Crystal; Space group; Case; Functional; Remark; Result
Fe2TlS2; I4/mmm, #139; neutral H_i, vs. pure elements, 25 atoms/cell; PET-OMat-S (machine-learned potential); -; defect formation energy 0.81 eV
Re2SSeTe2; -; Po_S in a sheet, substituted fraction x = 1/6; HSE06; doubtful: the cell isn't fully relaxed; substitution energy 1.28 eV
InAl3P3Sb; Pmm2, #25; Pb_In, substituted fraction x = 1/4; PBEsol; -; "calculated largest Eg near the Fermi energy 0.225 eV; calculated HOMO-LUMO gap 0.000 eV"
MgAu2Bi; P4/mmm, #123; (110) surface plane, 12.1 Å slab; BEEF-vdW; doubtful: it includes the strain energy of another functional's geometry; γ_surf 0.57 J m-2
Fe6B2Si; Immm, #71; Mn_Fe (10-fold site), substituted fraction x = 1/24; SOGGA; -; "N(E) within ~0.4 eV of EF 0.909 states/eV per atom; spin polarisation of the electronic states near the Fermi level -29.65 %; net spin magnetic moment per cell 42.07 μ_B; largest on-site spin moment 2.254 μ_B"
BaIr2In5; Immm, #71; (100) surface plane, 10.9 Å slab; r²SCAN+rVV10+SOC; -; work function φ 3.93 eV
Fe4PdPtB4; P4/m, #83; -; HSE06; -; volume per atom 10.2 Å3/atom
Sr2PdNi3As4; P-4m2, #115; neutral V_Ni (4-fold site), vs. pure elements, 30 atoms/cell; BEEF-vdW; doubtful: it includes the strain energy of another functional's geometry; defect formation energy 0.39 eV
W2Mo4C5Si; P3m1, #156; -; r2SCAN; -; "length of lattice vector a 2.929 angstrom; cell length c 17.87 angstrom"
TlSe-type In0.5Ga0.5Te; -; Fe_Ga, substituted fraction x = 1/8; r2SCAN; -; largest on-site spin moment 3.548 μ_B
Pd9In2Sb; P4/mmm; Ag substituting for In, 1 in 8; PBEsol; -; N(E) within ~0.4 eV of EF 0.661 states/eV per atom
Fe2Co; P-6m2; -; PET-OMat-S (machine-learned potential); -; volume per atom 10.1 Å3/atom
In2AlTe4; I-42m, #121; (101) surface plane, 5.7 Å slab; TM; -; work function φ 3.73 eV
Hf2AlN MAX phase; P6_3/mmc, #194; (11-20) surface plane, 7.9 Å slab; r²SCAN+SOC; -; N(E) within ~0.2 eV of EF 0.515 states/eV per atom
SrCu2O4; I4_1/a, #88; Ni_Cu, substituted fraction x = 1/8; HSE06; -; "length of lattice vector a 5.968 angstrom; cell length c 9.410 angstrom; average of the 4 shortest interatomic distances from the doping site 1.814 angstrom; volume change per atom 0.027 %"
HfOsAs; P-62m, #189; (10-10) surface plane, 5.6 Å slab; PBEsol; -; "average distance from each atom to its closest neighbor 2.531 angstrom; vertical distance between the film's topmost and bottommost nuclei 4.218 angstrom; min. internuclear distance 2.435 angstrom"